DFT results

1. am-Ga$_2$O$_3$, nearest metal to an H on metal at interstitial H (charge -1): DFT-r2SCAN (remark: such values missed their lab check; a learned potential made the glass; some sites aren't minima in HSE06; some sites include a lasting rearrangement of the glass; most sites probably have a lower form) magnitude of the ⁷¹Ga quadrupole coupling constant C_Q, averaged over 33 sites where the metal is Ga 24.6 MHz, lowest absolute value of e²qQ/h (C_Q) for ⁷¹Ga among 33 such sites occupied by gallium 6.5 MHz, upper end of the range of unsigned ⁷¹Ga quadrupole couplings C_Q at 33 such gallium sites 46.3 MHz, std. dev. (1σ) of abs(C_Q) for ⁷¹Ga over 33 sites where the atom is Ga 9.5 MHz, site-averaged size of the nuclear quadrupole coupling constant C_Q of ⁷¹Ga over 18 sites with 3 O and 1 H neighbors 24.5 MHz, site-averaged size of the nuclear quadrupole coupling constant C_Q of ⁷¹Ga over 12 sites with 4 O and 1 H neighbors 25.4 MHz
2. amorphous oxide with a metal composition of In:Ga:Zn = 3:1:2, nearest metal to an H on metal at an O vacancy holding one H (charge -1; with two electrons trapped on metals): DFT-r2SCAN (remark: such values missed their lab check; a learned potential made the glass; most sites may ionize in a larger cell; most sites are probably less stable than at charge +1) upper end of the range of unsigned ⁷¹Ga quadrupole couplings C_Q at 4 such gallium sites 27.1 MHz, std. dev. (1σ) of abs(C_Q) for ⁷¹Ga over 4 sites where the atom is Ga 2.9 MHz
3. a-GaZnO (Ga:Zn = 2:1), nearest metal to an H on metal at an O vacancy holding two H (charge 0): HSE06 on r2SCAN geometries (remark: such values missed their lab check; a learned potential made the glass) magnitude of the ⁷¹Ga quadrupole coupling constant C_Q, averaged over 15 sites where the metal is Ga 20.2 MHz, lowest absolute value of e²qQ/h (C_Q) for ⁷¹Ga among 15 such sites occupied by gallium 7.5 MHz, upper end of the range of unsigned ⁷¹Ga quadrupole couplings C_Q at 15 such gallium sites 35.0 MHz, std. dev. (1σ) of abs(C_Q) for ⁷¹Ga over 15 sites where the atom is Ga 6.8 MHz